DFT results

formula	space group	system	functional	result
cubic ordered Ga0.875Al0.125As	F-43m	B substituting for Ga (B_Ga), atomically ordered alloy, substitution at the 4a Wyckoff site, 4 neighbouring As atoms, average site–As distance 2.46 Å	r2SCAN	boron Bader net charge at a total defect charge of 0 0.25 e
B1 PbS	-	B in an interstitial position (B_i)	r2SCAN+rVV10	boron Bader net charge at a total defect charge of +3 1.41 e; boron Bader net charge at a total defect charge of +1 1.23 e
Zn7MgSe8	F-43m	B substituting for Zn, an ordered alloy, on the 24g site with 4 Se neighbours at a mean 2.46 Å	r2SCAN	boron Bader net charge at a total defect charge of +1 0.79 e